- isolated Al adatom on F-passivated Si(111) with one F per top-layer Si atom: GGA-PBEsol (remark: the same calculation in r2SCAN+rVV10 missed its lab check on barriers; an idealized termination) hopping diffusion barrier in the easiest direction 0.060 eV
- single Al atom adsorbed on the Rh(111) surface at a biaxial tensile strain of 3%: r2SCAN+rVV10 (remark: not checked against measurements; the slab's magnetism may be an artefact) hopping diffusion barrier in the easiest direction 0.251 eV
- individual Bi atom on the (111) surface of Pt: GGA-PBEsol (remark: the same calculation in r2SCAN+rVV10 missed its lab check on barriers) hopping diffusion barrier in the easiest direction 0.216 eV
- single aluminum adatom on aluminum (111) with gallium on a quarter of the top-layer lattice sites: RPBE (remark: not checked against measurements; the added element's arrangement is assumed) hopping diffusion barrier in the easiest direction 0.115 eV, barrier for exchange with a surface atom 0.307 eV